Computed values

| compound | space group | case | theory | remark | result |
|---|---|---|---|---|---|
| diamond cubic elemental silicon | - | Au on a lattice site complexed with Al on a lattice site (AuSi–AlSi), global-minimum configuration found for each charge state | r2SCAN | - | minimum eigenvalue of the elastic dipole tensor P(q = -1), electron chemical potential at the VBM (positive for a defect that expands the host) -4.7 eV; second-largest principal value of the elastic dipole tensor Pij at q = -1 with the Fermi level at the valence band edge (positive sign for expansion) 4.4 eV; largest eigenvalue of the defect force-dipole tensor at charge -1, with the Fermi level at the valence band edge (positive when the defect expands the lattice) 12.5 eV |
| diamond-cubic germanium | Fd-3m, cubic | divacancy (V2) (VGe–VGe), global-minimum configuration found for each charge state | HSEsol | the spin is unsure | minimum eigenvalue of the elastic dipole tensor P(q = -2), electron chemical potential at the VBM (positive for a defect that expands the host) -18.1 eV; second-largest principal value of the elastic dipole tensor Pij at q = -2 with the Fermi level at the valence band edge (positive sign for expansion) -18.1 eV; largest eigenvalue of the defect force-dipole tensor at charge -2, with the Fermi level at the valence band edge (positive when the defect expands the lattice) -10.6 eV |
| hexagonal gallium mononitride | - | Mn atom occupying a Ga lattice site complexed with a Ca atom occupying a Ga lattice site (MnGa–CaGa), global-minimum configuration found for each charge state | HSE06 | not checked against measurements | minimum eigenvalue of the elastic dipole tensor P(q = -1), electron chemical potential at the VBM (positive for a defect that expands the host) 11.0 eV; second-largest principal value of the elastic dipole tensor Pij at q = -1 with the Fermi level at the valence band edge (positive sign for expansion) 16.6 eV; largest eigenvalue of the defect force-dipole tensor at charge -1, with the Fermi level at the valence band edge (positive when the defect expands the lattice) 17.7 eV |
| β-gallium sesquioxide | C2/m, monoclinic | Fe atom occupying a Ga lattice site complexed with a Be atom occupying a Ga lattice site (FeGa–BeGa), global-minimum configuration found for each charge state | DD-r2SCAN | the supercell may bias an open shell's anisotropy; not checked against measurements | minimum eigenvalue of the elastic dipole tensor P(q = +1), electron chemical potential at the VBM (positive for a defect that expands the host) -15.3 eV; second-largest principal value of the elastic dipole tensor Pij at q = +1 with the Fermi level at the valence band edge (positive sign for expansion) -11.8 eV; largest eigenvalue of the defect force-dipole tensor at charge +1, with the Fermi level at the valence band edge (positive when the defect expands the lattice) -1.6 eV |
| 4H-carborundum | P6_3mc, hexagonal | O atom occupying a C lattice site complexed with a Mg atom occupying a Si lattice site (OC–MgSi), global-minimum configuration found for each charge state | r2SCAN | not checked against measurements | lowest principal elastic dipole moment at charge 0 (positive sign: defect expands the lattice) 3.9 eV; median of the three elastic dipole tensor eigenvalues for the defect with charge 0 (positive when the crystal tends to expand) 6.6 eV; P1 in the 0 charge state (elastic dipole principal values ordered P1 ≥ P2 ≥ P3, positive for dilatation of the crystal) 7.5 eV |
| cubic BN | - | Zn on B's site next to a vacancy of B, in the lowest form on its migration path | r2SCAN | the pair may not be bound; not checked against measurements | minimum eigenvalue of the elastic dipole tensor P(q = -4), electron chemical potential at the VBM (positive for a defect that expands the host) 35.0 eV; second-largest principal value of the elastic dipole tensor Pij at q = -4 with the Fermi level at the valence band edge (positive sign for expansion) 35.2 eV; largest eigenvalue of the defect force-dipole tensor at charge -4, with the Fermi level at the valence band edge (positive when the defect expands the lattice) 36.4 eV |
| periclase (magnesium monoxide) | - | Li atom occupying a Mg lattice site complexed with a F atom occupying an O lattice site (LiMg–FO), global-minimum configuration found for each charge state | r2SCAN | not checked against measurements | lowest principal elastic dipole moment at charge 0 (positive sign: defect expands the lattice) -0.4 eV; median of the three elastic dipole tensor eigenvalues for the defect with charge 0 (positive when the crystal tends to expand) 0.3 eV; P1 in the 0 charge state (elastic dipole principal values ordered P1 ≥ P2 ≥ P3, positive for dilatation of the crystal) 0.3 eV |
| m-zirconium(IV) oxide | - | Ge atom occupying a Zr lattice site complexed with a Ga atom occupying a Zr lattice site (GeZr–GaZr), global-minimum configuration found for each charge state | r2SCAN | not checked against measurements | minimum eigenvalue of the elastic dipole tensor P(q = -3), electron chemical potential at the VBM (positive for a defect that expands the host) 0.2 eV; second-largest principal value of the elastic dipole tensor Pij at q = -3 with the Fermi level at the valence band edge (positive sign for expansion) 9.0 eV; largest eigenvalue of the defect force-dipole tensor at charge -3, with the Fermi level at the valence band edge (positive when the defect expands the lattice) 17.8 eV |
| monoclinic HfO2 | P21/c | In on Hf's site next to Ta on Hf's site, in its lowest form at each charge | DD-r2SCAN | the supercell may bias an open shell's anisotropy; not checked against measurements | minimum eigenvalue of the elastic dipole tensor P(q = +1), electron chemical potential at the VBM (positive for a defect that expands the host) -4.1 eV; second-largest principal value of the elastic dipole tensor Pij at q = +1 with the Fermi level at the valence band edge (positive sign for expansion) 0.2 eV; largest eigenvalue of the defect force-dipole tensor at charge +1, with the Fermi level at the valence band edge (positive when the defect expands the lattice) 2.4 eV |
| hexagonal lanthanum sesquioxide | P-3m1, trigonal | native O interstitial complexed with a Hf atom occupying a La lattice site (O_{i}–Hf_{La}), global-minimum configuration found for each charge state | DD-r2SCAN | not checked against measurements | minimum eigenvalue of the elastic dipole tensor P(q = -1), electron chemical potential at the VBM (positive for a defect that expands the host) 0.9 eV; second-largest principal value of the elastic dipole tensor Pij at q = -1 with the Fermi level at the valence band edge (positive sign for expansion) 0.9 eV; largest eigenvalue of the defect force-dipole tensor at charge -1, with the Fermi level at the valence band edge (positive when the defect expands the lattice) 7.6 eV |
| α-aluminum(III) oxide | R-3c, rhombohedral | Mg atom occupying an Al lattice site complexed with a Mg atom occupying an Al lattice site (MgAl–MgAl), global-minimum configuration found for each charge state | DD-r2SCAN | the spin is unsure; the supercell may bias an open shell's anisotropy; not checked against measurements | minimum eigenvalue of the elastic dipole tensor P(q = +1), electron chemical potential at the VBM (positive for a defect that expands the host) 14.2 eV; second-largest principal value of the elastic dipole tensor Pij at q = +1 with the Fermi level at the valence band edge (positive sign for expansion) 18.8 eV; largest eigenvalue of the defect force-dipole tensor at charge +1, with the Fermi level at the valence band edge (positive when the defect expands the lattice) 27.3 eV |
| wurtzite AlN | P63mc | Hf on Al's site next to Li on Al's site, in its lowest form at each charge | DD-r2SCAN | not checked against measurements | minimum eigenvalue of the elastic dipole tensor P(q = +1), electron chemical potential at the VBM (positive for a defect that expands the host) 13.2 eV; second-largest principal value of the elastic dipole tensor Pij at q = +1 with the Fermi level at the valence band edge (positive sign for expansion) 15.6 eV; largest eigenvalue of the defect force-dipole tensor at charge +1, with the Fermi level at the valence band edge (positive when the defect expands the lattice) 17.2 eV |